According to HSE06+SOC, Ta3Sb (Pm-3n) has a ni at room temperature of 4.8e+20 cm⁻³, a ni at 600 K of 5.7e+20 cm⁻³ and a ni at 900 K of 7.3e+20 cm⁻³.
At the HSE06+SOC level, CdZnSn2As4 (I-4) shows a ni at room temperature of 2.4e+14 cm⁻³, a ni at 600 K of 6.2e+16 cm⁻³ and a ni at 900 K of 5.5e+17 cm⁻³.
According to HSE06+SOC, CaGeSe2 (Pm) has a ni at 600 K of 6.9e+14 cm⁻³ and a ni at 900 K of 4.6e+16 cm⁻³.
According to r²SCAN+SOC, NdTeCl (P4/nmm) (remark: The undoped crystal's own electrons and holes change the coefficient by 10 μV/K or more up to 10¹⁸ per cm³ at 600 K and up to 10¹⁹ at 900 K, and the second set's often at heavier doping and lower temperature too. Those values hang on the gap, and on giving electrons and holes the same relaxation time. r2SCAN usually makes a gap too narrow. In the DFT code and without spin-orbit coupling, HSE06 gives these bands a gap of 1.00 eV) has a ni at room temperature of 1.8e+15 cm⁻³, a ni at 600 K of 3.7e+17 cm⁻³ and a ni at 900 K of 3e+18 cm⁻³.
At the r²SCAN+SOC level, Bi2GeS4 (R-3m) (remark: The undoped crystal's own electrons and holes change the coefficient by 10 μV/K or more up to 10¹⁸ per cm³ at 600 K and up to 10¹⁹ at 900 K, and the second set's often at heavier doping and lower temperature too. Those values hang on the gap, and on giving electrons and holes the same relaxation time. r2SCAN usually makes a gap too narrow. HSE06 gives these bands a gap of 0.73 eV) shows a ni at room temperature of 1.2e+15 cm⁻³, a ni at 600 K of 5.7e+17 cm⁻³ and a ni at 900 K of 6.5e+18 cm⁻³.
According to HSE06+SOC, CaMoN3 (C2/m) has a ni at 900 K of 3.5e+16 cm⁻³.
According to HSE06+SOC, CuInS2 (R3m) has a ni at room temperature of 3.6e+18 cm⁻³, a ni at 600 K of 1.4e+19 cm⁻³ and a ni at 900 K of 2.9e+19 cm⁻³.
At the r²SCAN+SOC level, monoclinic nickel diphosphide (remark: The undoped crystal's own electrons and holes change the coefficient by 10 μV/K or more up to 10¹⁹ per cm³ at 600 K and up to 10²⁰ at 900 K, and the second set's often at heavier doping and lower temperature too. Those values, of which some even have their sign reversed, hang on the gap, and on giving electrons and holes the same relaxation time. r2SCAN usually makes a gap too narrow) shows a ni at room temperature of 3.8e+15 cm⁻³, a ni at 600 K of 1.4e+18 cm⁻³ and a ni at 900 K of 1.4e+19 cm⁻³.
According to r²SCAN+SOC, Zr2NiP2 (P63/mmc) (remark: The undoped crystal's own electrons and holes change the coefficient by 10 μV/K or more up to 10²¹ per cm³ at 300 K, up to 10²¹ at 600 K and up to 10²¹ at 900 K, and the second set's often at heavier doping and lower temperature too. Those values, of which some even have their sign reversed, hang on the overlap, and on giving electrons and holes the same relaxation time. r2SCAN can close a real gap. HSE06 gives these bands no gap) has a ni at room temperature of 7.7e+20 cm⁻³, a ni at 600 K of 8.6e+20 cm⁻³ and a ni at 900 K of 9.8e+20 cm⁻³.
At the r²SCAN+SOC level, β-calcium nitride (remark: The undoped crystal's own electrons and holes change the coefficient by 10 μV/K or more up to 10¹⁸ per cm³ at 900 K, and the second set's often at heavier doping and lower temperature too. Those values hang on the gap, and on giving electrons and holes the same relaxation time. r2SCAN usually makes a gap too narrow. HSE06 gives these bands a gap of 1.72 eV) shows a ni at 900 K of 1.1e+17 cm⁻³.
According to r²SCAN+SOC, Ba4TeSe3 (Pmmm) has a ni at 900 K of 4.8e+14 cm⁻³.
According to HSE06+SOC, Ca4Bi2Te (I-42d) has a ni at 900 K of 9.5e+16 cm⁻³.
At the r²SCAN+SOC level, Zn2SnGeN4 (Pmn21) (remark: The undoped crystal's own electrons and holes change the coefficient by 10 μV/K or more up to 10¹⁸ per cm³ at 900 K, and the second set's often at heavier doping and lower temperature too. Those values hang on the gap, and on giving electrons and holes the same relaxation time. r2SCAN usually makes a gap too narrow. HSE06 gives these bands a gap of 1.94 eV) shows a ni at 600 K of 1.1e+15 cm⁻³ and a ni at 900 K of 6.4e+16 cm⁻³.
According to HSE06+SOC, Ba2SrBi2 (Cmc21) has a ni at 600 K of 6.6e+15 cm⁻³ and a ni at 900 K of 2.6e+17 cm⁻³.
According to HSE06+SOC, Ge2SeS (R3m) has a ni at room temperature of 8.6e+13 cm⁻³, a ni at 600 K of 1.3e+17 cm⁻³ and a ni at 900 K of 2e+18 cm⁻³.
According to r²SCAN+SOC, stannite Cu2ZnGeSe4 (I-42m) (remark: The undoped crystal's own electrons and holes change the coefficient by 10 μV/K or more up to 10¹⁹ per cm³ at 300 K, up to 10²⁰ at 600 K and up to 10²⁰ at 900 K, and the second set's often at heavier doping and lower temperature too. Those values, of which some even have their sign reversed, hang on the gap, and on giving electrons and holes the same relaxation time. r2SCAN usually makes a gap too narrow. HSE06 gives these bands a gap of 0.73 eV) has a ni at room temperature of 4.7e+17 cm⁻³, a ni at 600 K of 4.7e+18 cm⁻³ and a ni at 900 K of 2e+19 cm⁻³.
At the r²SCAN+SOC level, Sr3Mo2N6 (Imm2) (remark: The undoped crystal's own electrons and holes change the coefficient by 10 μV/K or more up to 10¹⁸ per cm³ at 900 K, and the second set's often at heavier doping and lower temperature too. Those values hang on the gap, and on giving electrons and holes the same relaxation time. r2SCAN usually makes a gap too narrow. HSE06 gives these bands a gap of 2.00 eV) shows a ni at 900 K of 4.9e+16 cm⁻³.
At the HSE06+SOC level, ScSeS (C2/m) shows a ni at 600 K of 1.3e+16 cm⁻³ and a ni at 900 K of 5.4e+17 cm⁻³.
According to HSE06+SOC, C15 Laves phase BaPd2 (Fd-3m) has a ni at room temperature of 4.2e+20 cm⁻³, a ni at 600 K of 4.8e+20 cm⁻³ and a ni at 900 K of 5.6e+20 cm⁻³.
At the HSE06+SOC level, AgCu3In4Te8 (P1) shows a ni at 600 K of 5.6e+15 cm⁻³ and a ni at 900 K of 1.4e+17 cm⁻³.
According to r²SCAN+SOC, SnGeS3 (P21/c) has a ni at 900 K of 5e+15 cm⁻³.
At the HSE06+SOC level, Cu2ZnSiSe3S (Cm) shows a ni at 900 K of 5.8e+14 cm⁻³.
According to r²SCAN+SOC, Sr2Ca2P2O (I4/mmm) has a ni at 900 K of 8e+15 cm⁻³.
According to HSE06+SOC, BaSnS3 (Pnma) has a ni at 900 K of 6.8e+15 cm⁻³.